DFT results

Crystal & Case & Functional & Remark & Base-10 logarithm of the uptake rate on W(110) relative to Si₃N₄ at 150 °C & Base-10 logarithm of the uptake rate on W(110) relative to Si₃N₄ at 250 °C & Base-10 logarithm of the uptake rate on W(110) relative to Si₃N₄ at 350 °C \\
\hline
bare W(110) against amorphous Si₃N₄ having 4.3 NH₂ and 4.3 NH sites per nm² & initial uptake of Mo(CO)6 after the inhibitor thiophene (100 Pa; a layer with a one-molecule gap in each cell wherever it stays), precursor pressure of 10 Pa & transition-state theory on r2SCAN+rVV10 (no better than guessing on published processes) & this method missed its lab check on sticking probabilities; first steps on ideal surfaces, not a film's selectivity; one patch of a glass that a learned potential made; the slab has a lower form; this approach missed its lab check on selectivity; uptake on W(110) may be too high & 11.8 & 10.3 & 9.3 \\